First-principles data

1. CdHgS2 (space group I-42d): hybrid DFT (HSE06) computed energy gap 1.24 eV